Simulation summary

## RhPt3 (110) (P4/mmm, tetragonal), 3.9-Å-thick slab
DFT-LDA results
density of states within about 0.2 eV of the Fermi level: 1.634 states/eV per atom